r2SCAN+rVV10//rev-vdW-DF2 run on elementary step HCOOH(ad) → COOH(ad) + H(ad) on acac-modified Ru(10-15) (ligand density 1.8 nm⁻²), 1.69 nm² cell, acac: acetylacetonate (remark: not checked against measurements) finished: ΔrE for separately adsorbed species = -0.74 eV
r2SCAN ΔSCF run on alpha-GaN, complex formed by a Li dopant on a Ga site and a S dopant on a N site, charge -1, atom: Ga with 3 N at 1.92 to 1.93 Å and 1 S at 2.22 Å, 2.2 Å from the defect (remark: such values missed their lab check, which had only other elements) finished: ΔEB(Ga 2p) relative to the perfect crystal = -0.07 eV, initial-state contribution to the Ga 2p core-level shift relative to the perfect crystal = 0.05 eV, ΔEB(Ga 2p) due to final-state effects (vs. the pristine host) = -0.12 eV
r2SCAN+rVV10 run on polar orthorhombic (space group No. 29) Hf0.5Zr0.5O2 co-substituted with Al (3.12% of cation sites) and Gd (3.12% of cation sites) plus compensating O-site vacancies (1.56% of O sites), stress-free, one quasi-random Hf15Zr15AlGdO63 cell, uniform polarization reversal with oxygen crossing the cation planes, through Pbcm (remark: not checked against measurements) finished: polarization switching barrier = 132.4 meV per formula unit, energy offset of the reversed-polarization state from the starting state, without dopant migration = 0.0 meV per formula unit, Psp (half the switching charge along c) = 70.0 μC/cm2
r2SCAN+rVV10//rev-vdW-DF2 run on 1/4 Cu4(O2CCF3)4(s) → CuC2F3O2(g), molecular crystal, space group P21/c, 4 formula units per primitive cell, an ordered model of a disordered crystal (remark: the same calculation in rev-vdW-DF2 missed its lab check on differences between like compounds) finished: static sublimation energy without vibrational contributions = 292.7 kJ/mol, enthalpy of sublimation at 298 K, estimated as the static sublimation energy minus 2RT = 287.7 kJ/mol
PBEsol ΔSCF on r2SCAN+rVV10 geometries run on Pt(111), with a quarter layer of O in fcc hollows (2×2), C atom (in C9H15Pt; bonded to 3 H and Pt; 4.4 Å above the adsorbate-free surface's top heavy atom; one of 2 alike) of the adsorbed product of the step Pt(MeCp)Me3 → C9H15Pt* + H* (Pt(MeCp)Me3 dissociates at a C-H bond of the ring's methyl), coverage 0.94 per nm² (remark: not checked against measurements; the program warned about the relaxation's electronic state; the product may have lower forms; a charge-transfer final state, so the main line may lie higher) finished: C 1s XPS chemical shift vs. C bonded to 3 H and Pt in gas-phase (MeCp)PtMe3 (adsorbate-free surface work function added) = 0.19 eV
r²SCAN run on amorphous oxide with a metal composition of In:Ga:Zn = 1:3:6, O atom (bonded to 2 Ga and 1 Zn; 3.42 Å from the defect) at interstitial H (charge +1; as a hydroxyl; nearest metals Zn at 2.3 Å, Zn at 2.4 Å, Zn at 2.8 Å, Zn at 2.9 Å and In at 2.9 Å) (remark: such values missed their lab check; a learned potential made the glass) finished: ¹⁷O NMR quadrupolar coupling parameter C_Q = 5.71 MHz, EFG tensor asymmetry = 0.83
ωB97M-V//ωB97X-D3(BJ) (ωB97X-V for some structures) run on reaction of RuO(NH2)2F2 with NH3 to form RuO(NH2)3F and HF in the gas phase finished: quantum tunnelling correction factor at 100 °C from the Eckart model for the highest transition state = 1.2, quantum tunnelling correction factor at 200 °C from the Eckart model for the highest transition state = 1.1, quantum tunnelling correction factor at 300 °C from the Eckart model for the highest transition state = 1.1, quantum tunnelling correction factor at 400 °C from the Eckart model for the highest transition state = 1.1
r2SCAN+rVV10 run on TiSi2O6 (amorphous), one H2O molecule, at one cell's bottleneck, in a ring of 3 Ti, 6 Si and 9 O atoms, centred 2.05 Å from the nearest atom of the undisturbed glass, closest contact H to O 1.85 Å, at the transition state (remark: a learned potential made the glass; bonds of the glass change; a lower path may be missing) finished: net charge of the molecule from Bader analysis = 0.00 e, longest intramolecular bond length = 0.968 Å, maximum displacement magnitude among the glass matrix atoms = 0.79 Å, energy cost of deforming the glass = 0.46 eV
r²SCAN run on amorphous InZnO_x (In/Zn = 2/1), O atom (bonded to 3 In and 1 Zn; 3.50 Å from the defect) at interstitial H (charge -1; as H on metal; nearest metals Zn at 1.6 Å, Zn at 2.2 Å, Zn at 2.7 Å, In at 2.8 Å and Zn at 3.0 Å) (remark: not checked against measurements; a learned potential made the glass; usually not the lowest form at this charge; includes a lasting rearrangement of the glass; without the cell's charged background, about 0.2 eV higher per unit of positive charge; with the core hole its sign may differ) finished: O 1s binding energy shift in the initial-state approximation, relative to the O mean in the pristine film = -0.23 eV, O 1s binding energy shift without final-state effects, relative to the same atom in the absence of the defect = -0.04 eV
r2SCAN+rVV10 run on otherwise hydrogen-terminated 4H-SiC(11-20) surface, reaction Si2H6(g) → SiH3* + SiH3* (dissociative adsorption; SiH3 goes to the Si atom and SiH3 to the C atom) at two bonded surface atoms (bare Si and bare C), 1.07 nm² cell (remark: charges from the smooth valence density) finished: total Bader charge of the atoms that came from the gas (after the step, with any gaseous product gone) = 0.59 e
PBEsol at r2SCAN's lattice run on wurtzite AlN (P63mc, No. 186), complex formed by a Si dopant on an Al site and a missing Al atom, charge 0, C1 symmetry finished: d_min(Si–N) at the defect = 1.693 Å
r2SCAN+rVV10 run on single Au adatom on bare CoSi2(111), ending in a Si-Co-Si trilayer (remark: this method missed its lab check on barriers; a lower route may have been missed) finished: lowest hopping diffusion barrier = 0.563 eV